Calculated properties

compound; system; functional; remark; thermochemical reaction threshold ΔE(0 K) [eV]
gas-phase ion-pair formation e⁻ + Bi(NMe2)2 → Bi(NMe2)⁻ + NMe2⁺ (rearranged) + e⁻; -; CCSD(T)//ωB97X-D3(BJ); not checked against measurements; 6.10
gas-phase dissociative ionization WCl5(thf) + e⁻ → WCl5 + C4H8O⁺ + 2 e⁻; thf: tetrahydrofuran; r2SCAN-D4//ωB97X-D3(BJ); not checked against measurements; 9.97
gas-phase dissociative electron attachment e⁻ + PtHMe(cod) → PtHMe⁻ + cod; cod: 1,5-cyclooctadiene; B2GP-PLYP-D3(BJ)//ωB97X-D3(BJ); not checked against measurements; 1.97
gas-phase dissociative ionization Fe(CO)3(thf) + e⁻ → Fe(CO)3 + C4H8O⁺ + 2 e⁻; thf: tetrahydrofuran; ωB97M-V//ωB97X-D3(BJ); not checked against measurements; 10.23
gas-phase dissociative electron attachment e⁻ + Pt(CO)2(PMe3) → Pt(CO)2⁻ + PMe3; -; r2SCAN-D4//ωB97X-D3(BJ); not checked against measurements; 0.40
gas-phase dissociative ionization e⁻ + ScEt2(NH2) → ScEt(NH2) + C2H5⁺ + 2 e⁻; -; B2GP-PLYP-D3(BJ)//ωB97X-D3(BJ); not checked against measurements; 10.93
gas-phase dissociative electron attachment e⁻ + MgCpCl → MgCp⁻ + Cl; -; r2SCAN-D4//ωB97X-D3(BJ); not checked against measurements; 4.10
gas-phase dissociative ionization e⁻ + MgPh2 → MgPh + Ph⁺ + 2 e⁻; -; ωB97M-V//ωB97X-D3(BJ); not checked against measurements; 11.23